According to r2SCAN, a neutral N vacancy (5-fold site) in Zr2N2O (C2/m) (30-atom cell) has a mean outward shift of the defect site's first shell of neighbours of 0.078 Å and a largest shift of a host atom of 0.167 Å.
According to r2SCAN, neutral As on the P site (site 2 of 2) in In$_{5}$NP$_{2}$As$_{2}$ (Cm, No. 8) (30-atom supercell) has a mean outward shift of the defect site's first shell of neighbours of 0.060 Å and a largest shift of a host atom of 0.064 Å.
At the r2SCAN level, a neutral Nb vacancy defect in TiNbGa$_{6}$ (P4/mmm, No. 123) (32-atom supercell) shows a mean outward shift of the defect site's first shell of neighbours of -0.034 Å and a largest shift of a host atom of 0.156 Å.
According to r2SCAN, a neutral Cd vacancy defect (next to 3 S and 1 Se) in Cd$_{4}$SSe$_{2}$Te (R3m, No. 160) (32-atom supercell) has a mean outward shift of the defect site's first shell of neighbours of -0.040 Å and a largest shift of a host atom of 0.283 Å.
According to r2SCAN, a neutral Zn vacancy in Hf5ZnSb3 (P63/mcm) (36-atom cell) has a mean outward shift of the defect site's first shell of neighbours of -0.036 Å and a largest shift of a host atom of 0.061 Å.
According to r2SCAN, neutral Ni on the Fe site in La$_{2}$FeNiGe$_{4}$ (Amm2, No. 38) (32-atom supercell) has a mean outward shift of the defect site's first shell of neighbours of -0.055 Å and a largest shift of a host atom of 0.081 Å.
At the r2SCAN level, a neutral Mg vacancy (12-fold site) in BaMg6Ga4 (P-6m2) (33-atom cell) shows a mean outward shift of the defect site's first shell of neighbours of -0.033 Å and a largest shift of a host atom of 0.242 Å.
According to r2SCAN, a neutral Ge vacancy defect (next to 5 Ge, 3 Mo and 2 W) in WMoGe$_{4}$ (Cmmm, No. 65) (36-atom supercell) has a mean outward shift of the defect site's first shell of neighbours of -0.049 Å and a largest shift of a host atom of 0.271 Å.
At the r2SCAN level, neutral W on the Ta site (site 3 of 3) in Ta$_{5}$WMo$_{6}$ (Immm, No. 71) (24-atom supercell) shows a mean outward shift of the defect site's first shell of neighbours of -0.021 Å and a largest shift of a host atom of 0.021 Å.
According to r2SCAN, a neutral Pb vacancy defect (site 4 of 4) in Pb$_{7}$Se$_{6}$Te (P-1, No. 2) (28-atom supercell) has a mean outward shift of the defect site's first shell of neighbours of 0.053 Å and a largest shift of a host atom of 0.181 Å.
At the r2SCAN+D3(BJ) level, a neutral O vacancy defect in AgNCO (P2$_{1}$/m, No. 11) (32-atom supercell) shows a mean outward shift of the defect site's first shell of neighbours of -0.053 Å and a largest shift of a host atom of 1.296 Å.
At the r2SCAN level, a neutral Ni vacancy (site 3 of 4) in PtNi4CuAl6 (P4mm) (24-atom cell) shows a mean outward shift of the defect site's first shell of neighbours of -0.054 Å and a largest shift of a host atom of 0.063 Å.
At the r2SCAN level, neutral Pt on the Ge site (3-fold site) in La$_{3}$Pt$_{2}$Pd$_{2}$Ge$_{4}$ (Immm, No. 71) (33-atom supercell) shows a mean outward shift of the defect site's first shell of neighbours of 0.092 Å and a largest shift of a host atom of 0.126 Å.
At the r2SCAN level, neutral In on the Nb site in NbMn$_{4}$In (F-43m, No. 216) (24-atom supercell) shows a mean outward shift of the defect site's first shell of neighbours of 0.059 Å and a largest shift of a host atom of 0.069 Å.
At the r2SCAN level, a neutral Ga-on-Cu antisite in TaRhCuGa (F-43m) (32-atom cell) shows a mean outward shift of the defect site's first shell of neighbours of 0.045 Å and a largest shift of a host atom of 0.061 Å.
According to r2SCAN, a neutral Bi-on-Sb antisite in BiSbAs2 (Pm) (32-atom cell) has a mean outward shift of the defect site's first shell of neighbours of 0.076 Å and a largest shift of a host atom of 0.077 Å.